SrGaTaS5 (C2/c)
functional: r²SCAN
average nearest-neighbor distance at the 2-coordinate S site: 2.375 angstrom